Calculated properties

| crystal | symmetry | case | functional | remark | result |
|---|---|---|---|---|---|
| beta-TaNO | - | Cr_Ta, on 1 of 8 sublattice sites | DFT (r2SCAN) | - | net spin moment of the cell 1 μB; largest spin moment on one atom 1.299 μB |
| LiSc2RuO6 | P21/c | Zr substituting for Sc, 1 in 8 | optB88-vdW | not the ground state | net spin moment of the cell 11 μB; largest spin moment on one atom 1.763 μB |
| NaBS2 | R-3c | As_S (2-fold site), on 1 of 24 sublattice sites | DFT-PBEsol | - | net spin moment of the cell 1 μB; largest spin moment on one atom 0.190 μB |
| SnSb2Te4 | R-3m | Pt_Sn, on 1 of 4 sublattice sites | rVV10 | doubtful | net spin moment of the cell 0.388 μB; largest spin moment on one atom 0.104 μB |
| Ag2CdSiSe4 | I-42m | Cu_Cd, on 1 of 4 sublattice sites | hybrid DFT (HSE06) | doubtful | net spin moment of the cell 0.499 μB; largest spin moment on one atom 0.081 μB |
| wolframite-type GaTaO4 | - | Pt_Ga, 25% Pt doping | optB86b-vdW | - | net spin moment of the cell 0.969 μB; largest spin moment on one atom 0.521 μB |
| Nb2O5 | C2/m | Co_Nb, 25% Co doping | TASK | - | net spin moment of the cell 4 μB; largest spin moment on one atom 2.558 μB |
| Ba2LaTaO6 | R-3 | Sn_La, on 1 of 4 sublattice sites | DFT-PBEsol | doubtful | net spin moment of the cell 0.407 μB; largest spin moment on one atom 0.101 μB |
| HfFe4Pt | F-43m | Vac_Hf^0, 24-atom supercell | hybrid DFT (HSE06) | doubtful | net spin moment of the cell 44.48 μB |
| Sb2SeTe2 | Pnma | As_Se, on 1 of 8 sublattice sites | DFT-PBEsol | doubtful: the moment doesn't fit the electron count, so bands are partly filled on this k-mesh | net spin moment of the cell 0.695 μB; largest spin moment on one atom 0.220 μB |
| chalcopyrite CuAlS2 | - | Sn_Cu, on 1 of 10 sublattice sites | optPBE-vdW | doubtful: the moment doesn't fit the electron count, so bands are partly filled on this k-mesh | net spin moment of the cell 0.848 μB; largest spin moment on one atom 0.180 μB |
| rutile GeO2 | - | vanadium substitutional on Ge, on 1 of 8 sublattice sites | r²SCAN+rVV10 | - | net spin moment of the cell 1 μB; largest spin moment on one atom 0.868 μB |